Calculated properties

Nb on Mo's site in free-standing monolayer MoS2 (2H) under 2% biaxial tension | r²SCAN+rVV10 | q at E_F = E_VBM + E_g/2: -1 e
Si adatom on free-standing monolayer 2H-WS₂ | dielectric-dependent range-separated hybrid r²SCAN | q at E_F = E_VBM + E_g/2: 0.00 e | highest thermodynamically stable charge state: 2 e | minimum stable defect charge q_min: 0.00 e
free-standing 2H-MoTe₂ monolayer containing Ta_Mo beside V_Te | dielectric-dependent range-separated hybrid r²SCAN | q at E_F = E_VBM + E_g/2: -1 e | highest thermodynamically stable charge state: 1 e | minimum stable defect charge q_min: -1 e
P_Se adjacent to V_Se in the same Se plane, free-standing 2H-WSe₂ single layer | r²SCAN+rVV10 | q at E_F = E_VBM + E_g/2: -1 e
Ga substituting for N in free-standing single-layer h-BN | rev-vdW-DF2 (remark: a further charge may be stable) | q at E_F = E_VBM + E_g/2: 0.00 e